Compound & Case & Method & Remark & Result \\
\hline
pristine TiN(100) & ordered monolayer of the phosphonic acid C10H6F17O3P (R-PO(OH)2 → RPO3H* + ½ H2, R = 1H,1H,2H,2H-perfluorodecyl), coverage 3.2 molecules nm⁻², 2 per surface cell & rev-vdW-DF2 & not checked against measurements & reaction energy per molecule relative to the uncoated surface and gas-phase molecules (negative = favorable) -3.67 eV; monolayer formation energy per unit area from the uncoated surface and the gas (negative if favourable) -11.8 eV/nm²; substrate work function before coating 3.18 eV \\
bare Mo(110) substrate & ordered monolayer of the carboxylic acid C12H24O3 (R-COOH → RCOO* + ½ H2, R = 11-hydroxyundecyl), coverage 4.77 molecules nm⁻², 1 per surface cell & r2SCAN+rVV10 on rev-vdW-DF2 geometries & not checked against measurements; a carboxylate has bent over, and binds through its carbon too & reaction energy per molecule relative to the uncoated surface and gas-phase molecules (negative = favorable) -3.33 eV \\
bare Ru(0001) substrate & ordered monolayer of the carboxylic acid C7H6O2 (R-COOH → RCOO* + ½ H2, R = phenyl), coverage 4.54 molecules nm⁻², 2 per surface cell & BEEF-vdW on rev-vdW-DF2 geometries & not checked against measurements & reaction energy per molecule relative to the uncoated surface and gas-phase molecules (negative = favorable) -1.21 eV; substrate work function before coating 5.23 eV \\
adsorbate-free monoclinic HfO$_{2}$(001) surface & ordered monolayer of the thiol C11H24OS (R-SH → RS* + H*, R = 11-hydroxyundecyl, H* on a surface anion), coverage 2.53 molecules nm⁻², 2 per surface cell & BEEF-vdW on rev-vdW-DF2 geometries & not checked against measurements; includes a rearrangement of the surface & reaction energy per molecule relative to the uncoated surface and gas-phase molecules (negative = favorable) -1.79 eV \\
low-cristobalite SiO$_{2}$(101) with single (non-geminal) silanols at an areal density of 4.9 nm⁻² & ordered monolayer of the silanetriol C11H27NO3Si (O-H* + R-Si(OH)3 → O-Si(OH)2R* + H2O, R = 11-aminoundecyl), coverage 4.9 molecules nm⁻², 2 per surface cell & rev-vdW-DF2 & not checked against measurements; the silanes aren't cross-linked & reaction energy per molecule relative to the uncoated surface and gas-phase molecules (negative = favorable) -1.56 eV; monolayer formation energy per unit area from the uncoated surface and the gas (negative if favourable) -7.7 eV/nm² \\
pristine Cu$_{2}$O(111) & ordered monolayer of the thiol C11H22S (R-SH → RS* + H*, R = undec-10-enyl, H* on a surface anion), coverage 3.23 molecules nm⁻², 1 per surface cell & r2SCAN+rVV10 on rev-vdW-DF2 geometries & not checked against measurements; a non-stoichiometric surface may be more stable; includes a rearrangement of the surface & reaction energy per molecule relative to the uncoated surface and gas-phase molecules (negative = favorable) -2.65 eV \\
adsorbate-free monoclinic ZrO$_{2}$($\bar{1}$11) surface & ordered monolayer of the thiol C12H10S (R-SH → RS* + H*, R = biphenyl-4-yl, H* on a surface anion), coverage 2.25 molecules nm⁻², 1 per surface cell & BEEF-vdW on rev-vdW-DF2 geometries & not checked against measurements & reaction energy per molecule relative to the uncoated surface and gas-phase molecules (negative = favorable) -1.67 eV \\
bare W(110) & ordered monolayer of the amine C6H7N (R-NH2 → RNH2*, R = phenyl), 4.04 molecules per nm², 2 per cell & BEEF-vdW on rev-vdW-DF2 geometries & not checked against measurements & reaction energy per molecule relative to the uncoated surface and gas-phase molecules (negative = favorable) -0.64 eV; substrate work function before coating 5.07 eV \\
bare Ta(110) substrate & ordered monolayer of the phosphonic acid C10H6F17O3P (R-PO(OH)2 → RPO3H* + ½ H2, R = 1H,1H,2H,2H-perfluorodecyl), coverage 2.61 molecules nm⁻², 1 per surface cell & BEEF-vdW on rev-vdW-DF2 geometries & not checked against measurements & reaction energy per molecule relative to the uncoated surface and gas-phase molecules (negative = favorable) -3.40 eV; substrate work function before coating 5.01 eV \\
adsorbate-free α-Al$_{2}$O$_{3}$(0001) & ordered monolayer of C6H6O (R-OH → RO* + H*, R = phenyl, H* on a surface anion), coverage 3.41 molecules nm⁻², 2 per surface cell & BEEF-vdW on rev-vdW-DF2 geometries & not checked against measurements & reaction energy per molecule relative to the uncoated surface and gas-phase molecules (negative = favorable) -1.85 eV \\
bare Cu(111) substrate & ordered monolayer of the carboxylic acid C9H18O2 (R-COOH → RCOO* + ½ H2, R = octyl), coverage 4.55 molecules nm⁻², 1 per surface cell & BEEF-vdW on rev-vdW-DF2 geometries & not checked against measurements & reaction energy per molecule relative to the uncoated surface and gas-phase molecules (negative = favorable) -0.96 eV; substrate work function before coating 4.97 eV \\
TiO$_{2}$(101) (anatase, clean surface) & ordered monolayer of the carboxylic acid C19H38O2 (R-COOH → RCOO* + H*, R = octadecyl, H* on a surface anion), coverage 3.45 molecules nm⁻², 2 per surface cell & optB88-vdW on rev-vdW-DF2 geometries & not checked against measurements & reaction energy per molecule relative to the uncoated surface and gas-phase molecules (negative = favorable) -3.45 eV \\
adsorbate-free monoclinic WO$_{3}$(001) surface & ordered monolayer of the phosphonic acid C10H6F17O3P (R-PO(OH)2 → RPO3H* + H*, R = 1H,1H,2H,2H-perfluorodecyl, H* on a surface anion), coverage 1.84 molecules nm⁻², 1 per surface cell & optB88-vdW on rev-vdW-DF2 geometries & not checked against measurements; protons moved, so the layer isn't quite the equation's product & reaction energy per molecule relative to the uncoated surface and gas-phase molecules (negative = favorable) -3.26 eV \\
Si(100)-(2×1), with one H on each dimer atom & ordered monolayer of the alkyne C14H26 (Si-H* + R-C≡CH → Si-CH=CHR*, R = dodecyl), 3.38 molecules per nm², 2 per cell & rev-vdW-DF2 & not checked against measurements & reaction energy per molecule relative to the uncoated surface and gas-phase molecules (negative = favorable) -2.96 eV; monolayer formation energy per unit area from the uncoated surface and the gas (negative if favourable) -10.0 eV/nm² \\
bare Au(111) substrate & ordered monolayer of the phosphonic acid C8H19O3P (R-PO(OH)2 → RPO3H* + ½ H2, R = octyl), coverage 4.58 molecules nm⁻², 1 per surface cell & r2SCAN+rVV10 on rev-vdW-DF2 geometries & not checked against measurements; without the herringbone reconstruction & reaction energy per molecule relative to the uncoated surface and gas-phase molecules (negative = favorable) -1.21 eV; substrate work function before coating 5.25 eV \\
bare Co(0001) substrate & ordered monolayer of the phosphonic acid C11H25O4P (R-PO(OH)2 → RPO3H* + ½ H2, R = 11-hydroxyundecyl), coverage 4.76 molecules nm⁻², 1 per surface cell & BEEF-vdW on rev-vdW-DF2 geometries & not checked against measurements & reaction energy per molecule relative to the uncoated surface and gas-phase molecules (negative = favorable) -2.03 eV; substrate work function before coating 5.14 eV \\